orthorhombic Nb2MoReS8 (space group #25) / PBE+D3(BJ) / lattice constant a: 3.204 Å / lattice constant b: 11.93 Å / lattice constant c: 5.554 Å / density: 5.666 g/cm³ / mean distance to the nearest neighbour: 2.408 Å / shortest distance from Nb to its first shell of neighbours: 2.436 Å
AgLiSe (space group P2$_1$), +1.5% biaxial strain in (001), no Poisson relaxation / PBEsol / mean distance to the nearest neighbour: 2.649 Å / shortest distance from Li to its first shell of neighbours: 2.607 Å / longest distance from Li to its first shell of neighbours: 3.489 Å
Mg3Al4 (space group C2/m) / PET-MAD-S 1.6 (machine-learned potential) (remark: without LO-TO splitting) / highest zone-center phonon: 310 cm-1
C$_5$Mo$_2$TaW$_2$ (space group P$\bar{6}$m2), P$\bar{6}$m2 configuration, 13% heteroatomic pairs / PBEsol / volume: 10 Å³/atom
SiGe (space group P3m1), +3% biaxial strain in the (0001) plane, other dimensions held / MACE-MPA-0 (machine-learned potential) / lowest optical phonon at the zone centre (negative if imaginary): 63.05 cm⁻¹
orthorhombic lanthanum dititanate (space group Cmc2$_1$), +1.2% [010]/[100] shear strain / r²SCAN (remark: doubtful) / hole mass (harmonic mean over directions): 3.983 m_e
K2SnCl6 (space group Fm-3m), +2.4% uniaxial strain along [110] / LDA / energy relative to the unstrained cell: 0.850 meV/atom / uniaxial stress, positive in tension: 0.582 GPa
Hf$_3$SSe$_3$Te$_4$Zr (space group Cm), under uniaxial strain of +1.6% in the [010] direction / PBE+D3(BJ) / volume: 27 Å³/atom
Ba$_3$O$_9$Ti$_2$Zr (space group P4mm) / r²SCAN / lattice constant a: 4.081 Å / lattice constant c: 12.19 Å / density: 6.078 g/cm³ / mean distance to the nearest neighbour: 2.160 Å
Al$_7$GaN$_8$ (space group Cm) / PET-OMAD-S (machine-learned potential) / volume: 11 Å³/atom
W3MoO12 (space group P4mm) / PET-OMat-S (machine-learned potential) / lowest optical phonon at the zone centre (negative if imaginary): -152.0 cm⁻¹
AlIn$_3$N$_4$ (space group Pm), -3% equibiaxial strain in (001) / GFN1-xTB (tight binding) / volume: 16 Å³/atom